According to ωB97X-D3(BJ), gaseous VCl3(NiPr2) (name: trichloro(diisopropylamido)vanadium) has a ZPE correction of 5.479 eV.
According to ωB97X-D3(BJ), gaseous Pt(CO)2(thf)⁺ (doublet, cation of: dicarbonyl(tetrahydrofuran)platinum) has a ZPE correction of 3.686 eV.
According to ωB97X-D3(BJ), gaseous TiCl4(py) (name: tetrachloro(pyridine)titanium) has a ZPE correction of 2.668 eV.
According to ωB97X-D3(BJ), gaseous Ti(OMe)4(AsH3) (name: (arsine)tetramethoxotitanium) has a ZPE correction of 5.211 eV.
According to ωB97X-D3(BJ), gaseous MgH(NiPr2) (name: (diisopropylamido)hydridomagnesium) has a ZPE correction of 5.439 eV.
According to ωB97X-D3(BJ), gaseous Y(iPr-fmd)3⁺ (doublet, cation of: tris(N,N'-diisopropylformamidinato)yttrium) has a ZPE correction of 17.753 eV.
At the ωB97X-D3(BJ) level, gaseous CrCp(OH)⁻ (sextet, anion of: (cyclopentadienyl)(hydroxo)chromium) shows a ZPE correction of 2.553 eV.
At the ωB97X-D3(BJ) level, gaseous Sc(tBu)Cl2 (name: (tert-butyl)dichloroscandium) shows a ZPE correction of 3.328 eV.
At the ωB97X-D3(BJ) level, gaseous NbCl5(NHMe2) (name: pentachloro(dimethylamine)niobium) shows a ZPE correction of 2.840 eV.
According to ωB97X-D3(BJ), gaseous B(NH2)(NHtBu)2 (name: aminobis(tert-butylamino)borane) has a ZPE correction of 8.448 eV.
According to ωB97X-D3(BJ), gaseous NbCl5(NCMe)⁺ (doublet, cation of: (acetonitrile)pentachloroniobium) has a ZPE correction of 1.486 eV.
According to ωB97X-D3(BJ), gaseous TiCl3(Me-amd)⁻ (doublet, anion of: trichloro(N,N'-dimethylacetamidinato)titanium) has a ZPE correction of 3.691 eV.
According to ωB97X-D3(BJ), gaseous BMe2(dmp)⁺ (doublet, cation of: (3-dimethylaminopropyl)dimethylborane) has a ZPE correction of 6.788 eV.